First-principles data

SevenNet-l3i5 (machine-learned potential) gives the Ca_Sc defect (8-fold site) in hexagonal Sc₅Si₃ [P6₃/mcm] (sublattice concentration 1/30) an energy of substitution of 1.41 eV.
HSE06 gives the W_Nb defect in tetragonal IrNbSr [P4/nmm] (sublattice concentration 1/8) an energy of substitution of 1.02 eV.
PET-OMAD-S (machine-learned potential) predicts that Ga substituting for Al (site 2 of 3) in In2Al3P5 [Cm] (1 in 9) has an energy of substitution of 0.37 eV.
LDA predicts that the Li_Sn defect in Cu3Au-type Pt₃Sn (sublattice concentration 1/8) (remark: doubtful: it includes the strain energy of another functional's geometry) has an energy of substitution of -0.11 eV.
PBEsol predicts that the Ge_Ga defect (next to 3 As and 1 P) in tetragonal ordered GaP₀.₁₂₅As₀.₈₇₅ [I4̄2m] (sublattice concentration 1/16) (remark: doubtful) has an energy of substitution of 1.24 eV.
r2SCAN gives the Cd_Au defect in cubic AgAuMg₂ [Fm3̄m] (sublattice concentration 1/16) (remark: doubtful) an energy of substitution of 1.17 eV.
PBEsol gives the Cl_I defect in cubic Fr₂I₆InY [Fm3̄m] (sublattice concentration 1/24) (remark: doubtful: this method may have relaxed the cell to another structure than the given one) an energy of substitution of -0.78 eV.
PBEsol gives the F_C defect in cubic Al₂CNb₃ [P4₁32] (sublattice concentration 1/4) an energy of substitution of -0.38 eV.